Simulation summary

## a Ge dangling bond (backed by three Ge) with N in place of the Ge near the interface of GeO2 on Ge(001), 1.4 Å into the Ge from interface 2
DFT (r2SCAN) results
remark: one site in one model; not checked against measurements
passivation reaction energy (negative if exothermic) exchanging atoms with N2 molecules and Ge (Fermi level at mid-gap of Ge): 1.61 eV